DFT results

Task: estimate the PET-OMat-S (machine-learned potential) result for Y2NiAl4Ge2 in I4/mmm (-2.4% biaxial strain in the (110) plane).
Answer: strain energy per atom 14.30 meV atom⁻¹ and mean biaxial stress (tension positive) -5.367 GPa

Q: What does PET-OMat-S (machine-learned potential) give for A15 Nb3Sb (+2% uniaxial strain along [001])?
A: The strain energy per atom is 3.397 meV atom⁻¹ and the uniaxial stress σ (positive in tension) is 2.949 GPa.

Q: What does PET-OMAD-S (machine-learned potential) give for RuPt in P4/mmm (+1.12% shear strain between [001] and [100])?
A: The strain energy per atom is 1.110 meV atom⁻¹ and the τ is 2.223 GPa.

Task: estimate the SOGGA result for PbSnSeTe in Pmm2 (-1.2% biaxial strain in the (001) plane).
Answer: strain energy per atom 2.550 meV atom⁻¹ and mean biaxial stress (tension positive) -1.213 GPa

Task: estimate the DFT (PBEsol) result for Lu2Cr2C3 in C2/m (+0.8% biaxial strain in the (100) plane).
Answer: strain energy per atom 1.147 meV atom⁻¹ and mean biaxial stress (tension positive) 1.839 GPa

Q: What does SevenNet-l3i5 (machine-learned potential) give for SnPtO4 in Cmmm (-1.5% biaxial strain in the (100) plane)?
A: The strain energy per atom is 8.942 meV atom⁻¹ and the mean biaxial stress (tension positive) is -8.274 GPa.

Task: estimate the PET-OMat-S (machine-learned potential) result for CsKCu2C4 in P4/mmm (+1% biaxial strain in the (001) plane).
Answer: strain energy per atom 0.667 meV atom⁻¹ and mean biaxial stress (tension positive) 0.408 GPa

Task: estimate the MACE-MPA-0 (machine-learned potential) result for Co2Ni2Cu3 in Imm2 (-1.5% uniaxial strain along [001], other dimensions held).
Answer: strain energy per atom 2.515 meV atom⁻¹ and uniaxial stress σ (positive in tension) -4.866 GPa

Q: What does MACE-MPA-0 (machine-learned potential) give for Sc4RhCo2Hg in R-3m (+1.2% biaxial strain in the (0001) plane)?
A: The strain energy per atom is 2.242 meV atom⁻¹ and the mean biaxial stress (tension positive) is 1.719 GPa.

Q: What does SevenNet-0 (machine-learned potential) give for BaAg2SnSe3Te in P1 (-3% biaxial strain in the (001) plane)?
A: The strain energy per atom is 5.541 meV atom⁻¹ and the mean biaxial stress (tension positive) is -1.010 GPa.

Task: estimate the SevenNet-l3i5+D3(BJ) (machine-learned potential) result for Sr2AlNbO6 in P4/mmm (+1% uniaxial strain along [001]).
Answer: strain energy per atom 0.727 meV atom⁻¹ and uniaxial stress σ (positive in tension) 1.887 GPa

Q: What does PET-OMat-S (machine-learned potential) give for LaSeF in P63/mmc (+1% biaxial strain in the (0001) plane)?
A: The strain energy per atom is 2.359 meV atom⁻¹ and the mean biaxial stress (tension positive) is 1.712 GPa.

Q: What does r2SCAN meta-GGA give for Mo in Im-3m (+2.4% uniaxial strain along [001]) (remark: doubtful)?
A: The strain energy per atom is 11.57 meV atom⁻¹.

Q: What does PET-OMat-S (machine-learned potential) give for Ba3As2Sb in P-62m (-3.6% biaxial strain in the (10-10) plane, other dimensions held)?
A: The strain energy per atom is 21.86 meV atom⁻¹ and the mean biaxial stress (tension positive) is -2.692 GPa.

Q: What does PET-OMat-S (machine-learned potential) give for Fe3B in I-42m (-3% biaxial strain in the (001) plane)?
A: The strain energy per atom is 18.59 meV atom⁻¹ and the mean biaxial stress (tension positive) is -10.76 GPa.

Task: estimate the Stillinger-Weber (force field) result for ZnS in P3m1 (+2% biaxial strain in the (10-10) plane, other dimensions held).
Answer: strain energy per atom 7.571 meV atom⁻¹ and mean biaxial stress (tension positive) 2.951 GPa